Computed values

HSE06+D3 predicts that VCl2·2H2O (C2/m, No. 12) has a cell volume per atom of 12.2 Å3/atom.

r²SCAN+rVV10 gives MnK3O3I (P63/m, No. 176) a cell volume per atom of 23.0 Å3/atom.

r²SCAN predicts that K4O3 (C2/m, No. 12) has a net magnetization of 0.00 μB/atom.

HSE06 predicts that BaIn2O2S2 (P-6m2) has a theoretical direct band gap of 3.18 eV.

r²SCAN+rVV10 predicts that Cu4Rb4Br7Cl4 (P4/mmm, No. 123) has a cell volume per atom of 26.3 Å3/atom.

r²SCAN+rVV10 predicts that Cu4SrP2 (P42/mnm, No. 136) has a cell volume per atom of 14.8 Å3/atom.

HSE06 gives Cs3Cu3P2 (R-3m) a theoretical direct band gap of 2.04 eV.

HSE06 predicts that NaSi2BO6 (I-4, No. 82) has a theoretical energy gap of 7.54 eV.